DFT results

At the PBE0 level, Mg on Al's site next to N on O's site in rhombohedral LaAlO3 [R-3c] shows a binding energy (positive if they attract) (Mg_Al(0) + N_O(+4) → Mg_Al–N_O(+4)) of 1.20 eV, a binding energy (positive if they attract) (Mg_Al(-1) + N_O(+4) → Mg_Al–N_O(+3)) of 1.36 eV, a binding energy (positive if they attract) (Mg_Al(-1) + N_O(+3) → Mg_Al–N_O(+2)) of 0.61 eV, a binding energy (positive if they attract) (Mg_Al(-1) + N_O(0) → Mg_Al–N_O(-1)) of -0.19 eV and a binding energy (positive if they attract) (Mg_Al(-1) + N_O(-1) → Mg_Al–N_O(-2)) of -0.48 eV.